Calculated properties

transition-state theory on r2SCAN+rVV10 predicts that the etch step (*Si)(*SiH)2SiF + HF(g) + NH3(g) → (*SiH)2SiF2 + *SiH + NH3(g) (HF breaking the Si-Si back bond, with NH3 as the proton's relay) on Si(110):H (1 H per top Si) (simulation cell of 1.25 nm²) (remark: this method missed its lab check on barriers; the saddle may be that of another motion) has a log₁₀[k(25 °C)/s⁻¹] for reaction from the adsorbed complex of -9.5, a log₁₀[k(250 °C)/s⁻¹] for reaction from the adsorbed complex of -0.8 and a log₁₀[k(600 °C)/s⁻¹] for reaction from the adsorbed complex of 3.7.

ωB97M-V//ωB97X-D3(BJ) predicts that the gas-phase dissociation Pt(OH)(dmap)⁺ → Pt(dmap)⁺ + OH (dmap: 1-dimethylamino-2-propoxo) (remark: not checked against measurements) has a ΔE of dissociation at 0 K of 3.06 eV.

rev-vdW-DF2 with HSE06 band edges predicts that C on the Ga site in Ga3AlP4 [P-43m] (atomically ordered alloy, each species in equilibrium with its pure elemental phase) (remark: not checked against measurements) has a formation energy ΔE_f with the Fermi level at the center of the bandgap of 4.11 eV and a favored charge state for the Fermi level at the gap center of 1 e.

r2SCAN gives a Zn atom (bonded to 4 O; to 5 O without the defect; 3.89 Å from the defect) at interstitial H (charge +1; as a hydroxyl; nearest metals In at 2.6 Å, In at 2.7 Å, In at 2.8 Å, In at 2.9 Å and In at 3.0 Å) in a-In-Zn-O (cation ratio In:Zn = 2:1) (remark: not checked against measurements; a learned potential made the glass; without the cell's charged background, about 0.2 eV higher per unit of positive charge; with the core hole its sign may differ) a Zn 1s BE shift (initial state only) vs. mean Zn BE of the defect-free film of 0.34 eV and a Zn 1s binding energy shift without final-state effects, relative to the same atom in the absence of the defect of 0.12 eV.

r2SCAN molecular dynamics predicts that one impact of a neutral 25 eV C atom on pristine monoclinic HfO2(-111) (impacting along the normal, in-plane distances 0.80 Å from O (1.2 Å below the top) and 1.59 Å from Hf (1.2 Å below the top), at 0 K, when the force on the projectile peaks) (remark: the total energy wasn't well conserved; one trajectory, not a mean) has a kinetic energy of the projectile of 13.36 eV.

LC-ωPBE-D3(BJ)/SMD//B3LYP-D4 gives the aqueous cleavage of the Si-N bond of Si(CH2SiH3)(OH)2-NHSiH3 (a cluster model of SiCN) by two HF (3 further explicit waters, etchant at 1 mol/L, its parts already together, associative path) (remark: this method missed its lab check; the change with temperature is unreliable; ωB97M-V's Si-N barriers are far below those from measured etch rates) a log10 k (Eyring, per bond, k in s⁻¹, 80 °C, 1 M preassociated etchant) of 4.9.

r2SCAN on r2SCAN+rVV10 geometries predicts that a surface O atom (bonded to O and 2 Ti; 1.8 Å below the adsorbate-free surface's top heavy atom; one of 2 alike) beside reacted XeF2 (split into Xe (with no bond to the surface) and 2 × F (on Ti)) on bare anatase TiO2(101) (coverage 0.86 per nm²) (remark: other products may be lower; less sure, as electrons probably drifted into a level that the hole pulls down) has a Bader charge of O with the core hole (hole charge included) of -0.41 e.

a mean-field microkinetic model on r2SCAN+rVV10//rev-vdW-DF2 (worse than guessing on published processes) predicts that ABC-type thermal ALD of Pt on Pt(111) (A = PtF6, B = CH3CH2I, C = H2) (doses: 10 Pa for 2 s then 100 Pa for 10 s then 100 Pa for 10 s, with 5 s purges) (remark: this model missed its lab check; no growth of Pt; that may be false, as this functional puts deposition too far uphill) has a net Pt gain per ALD cycle at a substrate temperature of 300 °C of 0.00 atoms/nm².

RPBE-D3(0) on r2SCAN+rVV10 geometries predicts that one He atom on free-standing graphene with a 16-atom hole (four rings, fused as in pyrene) whose 10 rim atoms are replaced by O (remark: r2SCAN+rVV10 missed its lab check on the few such cases measured) has an energy of the physisorbed state relative to the separated adsorbate and surface of -0.023 eV.

LAK on r2SCAN geometries gives a Zn atom (with a share of the trapped electrons; neighbours O at 1.90, 1.96 and 2.10 Å; nearest metal In at 2.61 Å; 3.37 Å from the defect) at interstitial H (charge -1; as a hydroxyl; nearest metals Ga at 2.2 Å, Ga at 2.7 Å, Ga at 2.7 Å, Ga at 2.8 Å and In at 3.0 Å) in amorphous In-Ga-Zn oxide (In:Ga:Zn = 1:4:1) (remark: such values missed their lab check; a learned potential made the glass; metals trap two of the electrons, and in HSE06 such forms are almost never as stable as charge +1; includes a lasting rearrangement of the glass) a ⁶⁷Zn NMR quadrupolar coupling parameter C_Q of 26.0 MHz and an EFG tensor asymmetry of 0.12.

RPBE//r2SCAN+rVV10 gives the reaction O-Si(SiCl3)Cl2* + glycol → O-Si(SiCl3)Cl(OCH2CH2OH)* + HCl (co-reactant's ligand exchange; following O-H* + Si2Cl6 → O-Si(SiCl3)Cl2* + HCl; the grafted Si is bonded to one O of the surface; SiCl3 = trichlorosilyl) on α-cristobalite SiO2(101) with 4.9 single silanols per nm² (1.63 nm² cell) (remark: r2SCAN+rVV10 missed its lab check on barriers; a higher saddle may lie on the way) a reaction barrier with respect to the adsorbed initial state of 0.79 eV, a saddle-point energy relative to the reactant asymptote of 0.71 eV, an E(TS) − E(adsorbed products) of 0.86 eV and an effective barrier with desorption included (largest climb from any state to a later one along the reaction path) of 0.79 eV.

LAK on r2SCAN geometries predicts that a Zn atom (bonded to 4 O; 3.56 Å from the defect) at an O vacancy holding one H (charge +1; as H on metal; the missing O was bonded to 2 In and 2 Zn; nearest metals Zn at 2.0 Å, In at 2.3 Å, In at 2.3 Å, Zn at 3.0 Å and Zn at 3.1 Å) in amorphous In-Ga-Zn oxide (In:Ga:Zn = 2:1:3) (remark: such values missed their lab check; a learned potential made the glass) has a ⁶⁷Zn NMR quadrupolar coupling parameter C_Q of -25.6 MHz.

r2SCAN+rVV10 predicts that the band of the rock of SiH2 bonded to N and O (one mode per cell) at the reacting site before the step O-H* + O-SiH2(NEt2)* → (O)2SiH2* + HNEt2 (earlier: SiH2(NEt2)2 binds at O-H and loses NEt2 as HNEt2) on amorphous InGaZnO4 with 6.9 OH per nm² (1.2 nm² cell) (remark: such values missed their lab check in r2SCAN+rVV10; one small patch, and a learned potential made the glass) has a harmonic frequency of 709 cm^-1.

r2SCAN+rVV10 predicts that a 6-layer WSe2 slab in AbA CaC AbA BcB CaC AbA registry (site order: bottom to top, uppercase = anion) has a cell parameter a (kept at the isolated-layer value) of 3.303 Å, an electrostatic potential jump from the vacuum below to the vacuum above of -146.6 mV and a vertical 2D polarization (up is positive) of -1.298 pC/m.

DD-r2SCAN predicts that W on the Hf site paired with the H interstitial in HfZrO4 [Pc] (spin state with total moment 2 μB for defect charge +1 and 1 μB for defect charge 0, metastable form of the defect at charge 0) (remark: a lower electronic state was found; the host also self-traps holes; such values missed their lab check) has an E_em for hole capture at q = 0 (vertical, if radiative) of 3.92 eV and a Franck-Condon photoionization energy for hole release from charge +1 of 6.20 eV.

a mean-field microkinetic model on rev-vdW-DF2 (worse than guessing on published processes) predicts that thermal ALD of Ru on Ru(10-11) from Ru(C6H6)(chd), then O3, then H2 (doses: 10 Pa for 2 s then 100 Pa for 10 s then 100 Pa for 10 s, with 5 s purges, chd: 1,3-cyclohexadiene) (remark: this model missed its lab check; the model has no sink for the precursor's carbon, so any that stays limits growth; saturation is unsure, as dense layers rebuild the surface; no growth of Ru; that may be false, as this functional puts deposition too far uphill; a gap in growth may be false, as a full layer can jam in the model) has a net Ru gain per ALD cycle at a substrate temperature of 200 °C of 0.00 atoms/nm².